The point defect Teᵢ⁰ in triclinic Sn₃Ge₅SeTe₇ (P1) (32-atom cell, chemical potentials of the pure elements) was studied in LDA (remark: doubtful: it includes the strain energy of another functional's geometry), where its defect formation energy equals 2.35 eV.
Within HSE12, tetragonal La₂MgSi₂ (P4/mbm) is found to have a DOS within ~0.4 eV of E_F of 0.253 states/eV per atom.
Within PBEsol, tetragonal Al₄CoIr₅ (P4/mmm) is found to have a heat of formation of -0.69 eV atom⁻¹.
fcc Ir was studied in r2SCAN+SOC, where its DOS within ~0.4 eV of E_F equals 0.902 states/eV per atom.
The (010) surface plane of orthorhombic Sn₂Pb₃SeTe₄ (Imm2) (12.6 Å slab) was studied in LDA, where its ionization potential (IP) equals 4.55 eV.
Within r2SCAN+rVV10, the point defect Cu_Ta (site 2 of 2) in monoclinic TaSe₃ (P2₁/m) (1 of 8 replaced) is found to have an a-axis lattice constant of 9.915 angstrom, a lattice parameter b of 3.513 angstrom, a c-axis lattice parameter of 10.61 angstrom, an average distance from the impurity site to the 8 nearest atoms of 2.944 angstrom and an atomic volume change ΔΩ/Ω_0 of 1.301 %.
Within PBEsol, the (101) surface plane of tetragonal Pd₄Pt₅Rh (P4/mmm) (10.9 Å slab) is found to have a vacuum work function of 5.13 eV.
Tl substituting for K in Cs2KRhCl6 (Fm-3m) (1 in 4) was studied in TPSS, where its calculated largest gap near E_F equals 1.789 eV and its calculated energy separation between the highest filled and lowest empty states equals 1.789 eV.
Within PBEsol, monoclinic In₃Cd₂ZnP₃Se₃ (Cm) is found to have a calculated E_g of 0.59 eV.
The point defect Cd_Cu (next to 2 Co, 6 Cu and 6 Ti) in tetragonal Cu₃CoTi₄ (P4mm) (1 of 12 replaced) was studied in r2SCAN, where its DOS within ~0.4 eV of E_F equals 0.829 states/eV per atom.
The (100) surface plane of tetragonal Pb₂Lu (I4/mmm) (5.8 Å slab) was studied in LDA (VWN), where its DOS within ~0.2 eV of E_F equals 1.063 states/eV per atom.
Ti substituting for Nb (site 2 of 2) in MnNb2S4Se2 (P3m1) (1 in 8) was studied in rVV10 (remark: not the ground state), where its c-axis lattice parameter equals 18.80 angstrom and its average distance from the impurity site to the 6 nearest atoms equals 2.481 angstrom.